Computed values

I-copper tungsten selenide | r2SCAN+rVV10 | V/N: 24 Å³ per atom